First-principles data

- the gas-phase dissociative electron attachment e⁻ + LuCl2 → LuCl⁻ + Cl: CCSD(T)//ωB97X-D3(BJ) (remark: not checked against measurements) thermochemical threshold at 0 K 3.95 eV
- HfO2 (Pca2₁) doped with Ti at 6.25% of the cation sublattice, uniform switching through the tetragonal structure, (001) film, ε_biax = -2%, one quasirandom Hf30Ti2O64 cell: r2SCAN+rVV10 (remark: this method missed its lab check; real films switch at far lower fields) intrinsic coercive field from the maximum slope of the switching path, forward 20.7 MV/cm, intrinsic coercive field for backward switching, from the steepest slope of the energy path 21.1 MV/cm
- wurtzite BeO (space group P6_3mc), Co(i) center: DD-RSH-CAM (remark: a lower state may be missing; the guest may have taken a host atom's site; this method missed its lab check on levels) zero-phonon line energy E_ZPL for capture of a hole by the defect with charge +1 5.88 eV, Franck–Condon relaxation energy on hole trapping by the +1 charge state 1.64 eV, emission peak energy for radiative hole capture in charge state +1 4.24 eV, PL FWHM (300 K, hole capture, initial charge +1) 1.02 eV
- amorphous Al2O3 with 7.2 OH groups/nm², O atom (bonded to H and C, and to Al of the surface) of intact adsorbed iPrOH, at a coverage of 0.90/nm²: r2SCAN on r2SCAN+rVV10 geometries (remark: one small patch, and a learned potential made the glass; the surface is metastable, as it has a lower form) ground-state QTAIM charge of O -1.25 e, Bader charge on O in the core-hole state, including the charge of the hole -0.94 e, screening electrons gained by the adsorbate with the core hole (Bader count, which overstates charge transfer) 0.11
- Cl-terminated Si(001)-(2×1) under +3.0% in-plane strain, reaction SiH4(g) + Cl* → H* + SiH3Cl(g) (exchange with a surface group; the two bonds swap partners) at a surface Si atom, surface cell area 2.51 nm²: HSE06-D3(BJ)//r2SCAN+rVV10 (remark: not checked against measurements) activation energy from the adsorbed state 1.44 eV, saddle-point energy relative to the separated reactants 1.27 eV, ΔE‡_rev (adsorbed products) 1.41 eV, overall activation energy, largest rise from any state to a later one, with desorption included 1.44 eV
- the gas-phase dissociative electron attachment e⁻ + TeOCl → TeCl⁻ + O: CCSD(T)//ωB97X-D3(BJ) (remark: not checked against measurements) thermochemical threshold at 0 K 1.31 eV
- TaSi2 (space group P6222), Si vacancy at the stacking fault on (0001), with a shift of 1/6[2-1-10]: r²SCAN defect relaxation volume away from the fault, in the bulk-like region -1.2 Å³
- Ir2ZnB2 (space group I4/mmm), r2SCAN structure: PBEsol + Boltzmann transport with a constant mean free path (remark: the same calculation in r2SCAN missed its lab check; so anisotropic that a polycrystal's value can lie far from the mean) initial slope dρ_H/dB of the ordinary Hall resistivity for B ∥ a at 295 K (negative if electron-like) 11.2 ×10⁻¹⁰ m³/C, low-field ordinary Hall coefficient RH at 295 K for B ∥ c -4.24 ×10⁻¹⁰ m³/C, directional mean of the ordinary Hall coefficient for ωcτ ≪ 1 at 295 K (RH < 0 for electrons) 6.03 ×10⁻¹⁰ m³/C
- amorphous SiBCN with 8% H (modelled as Si28B24N54C8H10), reaction Si-C + HF → Si-F + H-C of one molecule with one Si-C bond, at one 1.82 Å bond picked for a low transition state, with the attacked Si bonded to 3 N and 1 C, and the leaving C to 1 B and 2 Si at angles of 106° and 133° to the bond: transition-state theory on r2SCAN+rVV10 (remark: not checked against measurements; the glass is a bond-switching model; other bonds change too; this glass's gap and easiest reactions may be those of defects; may be several orders of magnitude too high; the attacked bond doesn't fully break; counted from a lower form of the glass; no tunnelling or back reaction) log10(r/s⁻¹) for the per-bond rate r at 25 °C and an equilibrium gas pressure of 1 bar 9.9
- β-Si3N4(0001) functionalized with NH2 at 6.0/nm² and NH at 6.0/nm², band of the bend of NH bonded to two Si (the lower in wavenumber of 2 such; one mode per cell) at the reacting site before the step N-H* + Hf(NMe2)4 → N-Hf(NMe2)3* + HNMe2, 1.5 nm² supercell: rev-vdW-DF2 (remark: not checked against measurements) infrared band strength per cell for out-of-plane polarisation 1.8 km/mol
- amorphous In-Ga-O with In:Ga = 3:1, In atom (bonded to 6 O at 2.13 to 2.34 Å), no defects, quench #3: r2SCAN with semicore states (remark: such values missed their lab check, which had only other elements; a learned potential made the glass) quadrupole coupling constant C_Q of ¹¹⁵In 227 MHz
- single-electron reduction of the [VF2(H2O)4]⁺ cation to its neutral form in water: PBE0-D3(BJ)/SMD//B3LYP-D4 with 12 explicit outer waters (remark: the method's mean absolute error on like measurements is 0.19 V) standard electrode potential vs SHE -0.56 V
- the first transition state in the aqueous cleavage of the In-O bond of In(OH)2(H2O)-OZn(OH)(H2O)2 (a cluster model of an oxide of In, Ga, Zn or Sn, such as IGZO or ITO) by HF2⁻, 3 further explicit waters, etchant at 1 mol/L, a path on which the metal first binds the new group; at this point: In-F forms: ωB97M-V/SMD//B3LYP-D4 In-O WBO (bond to leaving group) 0.45, net atomic charge of the indium centre from intrinsic atomic orbitals 1.56 e, net atomic charge of the leaving O from IAO population analysis -1.01 e, Wiberg bond index (WBI) for the incipient In–F bond 0.06
- a 4-layer stack of GaS in AbbA BccB AbbA BccB stacking, sites lettered from the bottom, anions in capitals: r2SCAN+rVV10 lattice parameter fixed to that of the isolated monolayer 3.576 angstrom
- CN(ads) on Al3Sc(111), mixed Al–Sc termination, 1.16 nm² surface supercell: rev-vdW-DF2 (remark: the surface itself rearranges) eΦ at an adsorbate coverage of 0.9 per nm² 4.34 eV, adsorbate Bader charge, averaged over the adlayer, at 0.9 adsorbates/nm² -2.90 e, eΦ at an adsorbate coverage of 5.2 per nm² 4.43 eV, adsorbate Bader charge, averaged over the adlayer, at 5.2 adsorbates/nm² -2.10 e
- shorted SrRuO3(001)/PbZr0.5Ti0.5O3(001)/SrRuO3(001) MFM stack (tetragonal P4mm ferroelectric, RuO2 electrode termination), 17 cation planes thick, ending in PbO, ordered alloy, cubic perovskite SrRuO3 strained to fit the film, abrupt single-domain model, at the interface that the polarization points toward: r2SCAN+rVV10 (remark: not checked against measurements) areal density of O(film)–Ru(electrode) contacts 6.3 per nm², min. contact length (film O to electrode Ru) 2.03 angstrom, mean interfacial bond length between film O and electrode Ru 2.08 angstrom, areal density of Pb(film)–O(electrode) contacts 25.2 per nm², min. contact length (film Pb to electrode O) 2.52 angstrom, mean interfacial bond length between film Pb and electrode O 2.52 angstrom
- the gas-phase ion-pair formation e⁻ + CH2OH → HOCH⁺ + H⁻ + e⁻, parent molecule: hydroxymethyl radical: PBE0-D3(BJ)//ωB97X-D3(BJ) (remark: not checked against measurements) thermochemical threshold at 0 K 11.75 eV
- an isolated pair of neutral H and Sb atoms, lowest electronic state found, positive if the Sb end is positive: scalar-relativistic r2SCAN electric dipole moment at an internuclear distance of 0.6 Å -0.78 D, electric dipole moment at an internuclear distance of 0.7 Å -1.07 D, electric dipole moment at an internuclear distance of 0.8 Å -1.23 D, electric dipole moment at an internuclear distance of 0.9 Å -1.24 D, electric dipole moment at an internuclear distance of 1 Å -1.15 D, electric dipole moment at an internuclear distance of 1.1 Å -1.01 D
- non-crystalline InGaZnO4, O atom (bonded to 2 In and 1 Zn; 2.89 Å from the defect) at an O vacancy (charge +2; the missing O was bonded to 1 In, 1 Ga and 2 Zn; nearest metals Zn at 1.9 Å, Ga at 2.1 Å, Zn at 2.5 Å, In at 3.0 Å and Ga at 3.1 Å): HSE06 on r2SCAN geometries (remark: such values missed their lab check; a learned potential made the glass) ¹⁷O quadrupolar coupling constant C_Q 5.17 MHz
- single gas-phase pair of neutral Al and Ge atoms, for the lowest state found, signed by the polarity of the germanium end: scalar-relativistic r2SCAN electric dipole moment at an internuclear distance of 1.8 Å -1.46 D, electric dipole moment at an internuclear distance of 2 Å -0.68 D, electric dipole moment at an internuclear distance of 2.2 Å -0.86 D
- coincidence interface of Ir(111) with N-terminated wurtzite AlN(000-1), coincidence-site match of 4:3 surface cells, θ = 30°, AlN strain 1%, 1%: RPBE (remark: not checked against measurements; an idealized interface; its electronic or magnetic state is unsure) work of separation for cohesive failure in the Ir, leaving its interfacial layer bonded to the other side 4.22 J/m2
- HfO2(-111) (monoclinic, clean surface), F atom (in C4F5; bonded to C; F-C 1.38 Å; one of 2 alike) of reacted hexafluorobutadiene (split into C4F5 (on Hf and O) and F (on Hf)), at a coverage of 0.76/nm²: HSE06 ΔSCF on r2SCAN+rVV10 geometries (remark: not checked against measurements; other products may be lower) shift in fluorine 1s binding energy from that of fluorine bonded to carbon at a distance of 1.31 Å in C4F6 vapour -2.75 eV
- amorphous Ga-Zn-O with Ga:Zn = 2:1, Ga atom (neighbours O at 1.91, 1.91, 1.95, 1.98 and 2.04 Å; H at 1.91 Å; nearest metal Ga at 2.79 Å; 1.91 Å from the defect) at interstitial H (charge 0; as H on metal; nearest metals Zn at 1.7 Å, Ga at 1.9 Å, Ga at 2.6 Å, Zn at 2.8 Å and Ga at 3.4 Å): LAK on r2SCAN geometries (remark: a learned potential made the glass; the structure isn't a minimum in HSE06; this form is never the stable one in HSE06) local s spin magnetization inside the PAW sphere -0.006 electrons, np↑ − np↓ within the atomic PAW sphere 0.000 electrons, local d spin magnetization in the PAW sphere 0.018 electrons
- interstitial F in amorphous In-Ga-Zn oxide (In:Ga:Zn = 2:2:1), at a site where it rests at charge -1 as a fluoride ion, with F bonded to In at 2.12 Å, In at 2.18 Å, In at 2.60 Å, Fermi level at the conduction band minimum, against ½F2: r²SCAN (remark: a learned potential made the glass; not checked against measurements; one site in one model) E_f (q = -1) -3.10 eV